Computed values

Task: estimate the HSE06 hybrid DFT result for Li3Ti2V3O10 (P-1).
Answer: formation energy per atom -2.8 eV atom⁻¹